First-principles data

- an O vacancy in amorphous In-Zn oxide (In:Zn = 1:3): HSE06 (relaxed in HSE06) (remark: a learned potential made the glass; not checked against measurements) σ(Em) for long-range migration from the deepest site, over samples, q = +2 0.18 eV